## WGeSi, (010) film, about 8 Å thick ({001} on the underlying tetragonal axes), with Pd for the outermost Ge
DFT-LDA results
workfunction: 4.59 eV

## Mg8SiGe3 (Pm-3m), v(Mg) (q = 0), calculated in a cell of 24 atoms
r2SCAN+D3(BJ) results
calculated maximum bandgap in the neighbourhood of the Fermi energy: 0.455 eV
calculated gap between the highest occupied and lowest unoccupied levels: 0.000 eV